First-principles data

| Compound | Symmetry | System | Theory | Remark | Result |
|---|---|---|---|---|---|
| ordered Ta0.75Nb0.25S2 | C2/m | - | optB88-vdW | - | density of states N(E) averaged over approximately EF ± 0.4 eV 0.456 states/eV per atom |
| TaMoSe4 | - | Cl substituting for Se (next to 1 Mo and 2 Ta) in a sheet, 1 in 24 | r²SCAN | doubtful: it includes the strain energy of another functional's geometry | substitution energy E_sub -0.91 eV |